bare W(110) slab, reaction MoCl5 → MoCl5* (between the inhibitors) at a full inhibitor layer of 1-octanethiol (bound by OctSH → C8H17S* + ½ H2; 6.1 per nm²), less one molecule per cell,, A = 1.48 nm² per cell by optB88-vdW//r2SCAN+rVV10 (remark: not checked against measurements; the adsorbed precursor is ionized, so this holds only at about one per cell; the inhibitors move aside, over an unknown barrier; the top may be a constrained point on the way into the layer) -> reaction barrier from the adsorbed state 0.64 eV
(2×1)-reconstructed Si(100) with each dimer capped by one NH<sub>2</sub> and one H (NH<sub>2</sub> groups all on the same side of the row), reaction Si-H* + HfCp(NMe2)3 → Si-Hf(C5H5)(NMe2)2* + HNMe2 (HfCp(NMe2)3 = (cyclopentadienyl)tris(dimethylamido)hafnium), A = 1.18 nm² per cell by r2SCAN+rVV10 (remark: this method missed its lab check on barriers; a lower path may exist) -> reaction barrier from the adsorbed state 0.88 eV, ΔE<sub>TS</sub> (vs. separated reactants) 0.11 eV